Computed values

An O atom (bonded to 2 In and 2 Ga; 3.39 Å from the defect) at an O vacancy (charge 0; the missing O was bonded to 2 In and 1 Ga; nearest metals In at 1.5 Å, In at 2.0 Å, Ga at 2.9 Å, Ga at 3.2 Å and In at 3.2 Å) in underdense amorphous InGaZnO4 of density 5.53 g/cm³ was studied in HSE06 on r2SCAN geometries (remark: such values missed their lab check; a learned potential made the glass; the sign means little, as η is near 1), where its ¹⁷O QCC (C_Q) equals 2.92 MHz.